Li incorporated on the In sublattice in monoclinic Al₇InN₈ (Cm) (an ordered alloy) was studied in HSE, where its emission bandwidth at 300 K for electron capture by a center of charge -1 equals 0.61 eV.
Within HSE, Pb on Al's site in Ga3AlP4 (P-43m) (an ordered alloy) (remark: this method missed its lab check on levels) is found to have a PL FWHM (300 K, hole capture, initial charge 0) of 0.30 eV.
Within HSE, interstitial W in Mg3CdTe4 (P-43m) (an ordered alloy) (remark: a lower state may be missing; a charge may not be stable; this method missed its lab check on levels) is found to have a PL FWHM (300 K, hole capture, initial charge +1) of 0.28 eV.
Fe on Hf's site in HfZrO4 (P-1) (an ordered alloy) was studied in DD-RSH-CAM (remark: this method missed its lab check on levels), where its PL FWHM (300 K, hole capture, initial charge -2) equals 0.70 eV.
As incorporated on the Mg sublattice in cubic Zn₃MgSe₄ (P4̄3m) (an ordered alloy) was studied in HSE, where its PL FWHM (300 K, hole capture, initial charge 0) equals 0.54 eV.
Nb incorporated on the Ga sublattice in CuAu-ordered AlGaAs₂ (an ordered alloy) was studied in HSE, where its emission bandwidth at 300 K for electron capture by a center of charge +1 equals 0.22 eV.
Within HSE, Sn incorporated on the Se sublattice in triclinic Ge₄Se₃S (P1̄) (an ordered alloy, on the 2i site with 3 Ge neighbours at a mean 2.57 Å) (remark: a charge may not be stable; a lower state may be missing) is found to have a PL FWHM (300 K, hole capture, initial charge -1) of 0.25 eV.
Within HSE, C incorporated on the Al sublattice in cubic Al₈SbAs₇ (F4̄3m) (an ordered alloy, on the 16e site with 3 As + 1 Sb neighbours at a mean 2.49 Å) (remark: this method missed its lab check on levels) is found to have a PL FWHM (300 K, hole capture, initial charge 0) of 0.22 eV.
Within HSE, Ce on Sc's site in ScAl7N8 (Cm) (an ordered alloy) (remark: not checked against measurements) is found to have a PL FWHM (300 K, hole capture, initial charge 0) of 0.63 eV.
Ba on Nb's site in B-Nb2O5 (C2/c) was studied in HSE, where its emission bandwidth at 300 K for electron capture by a center of charge 0 equals 0.82 eV.